DFT results

r²SCANh predicts that PaTh3O8 (Cmmm, no. 65) has a largest atomic moment of 0.78 μB and a magnetisation of 0.00 T.
r2SCAN meta-GGA gives SnTl2TeO6 (P-31c, no. 163) a volume of 18.4 Å³ per atom.